Crystal  System  Method  Remark  Energy of the pair of substitutional W and a vacancy on Ru sites above the most stable state of W there [eV]
W diffusion along the coincidence interface of Ru(0001) with bcc Ta(110)  matched at 6:5 surface cells, rotated by 19.5°, Ta strained by 0.2% and -1.8%  r2SCAN  this method missed its lab check; an idealized interface; metastable, as the host can rebuild around the defect  1.82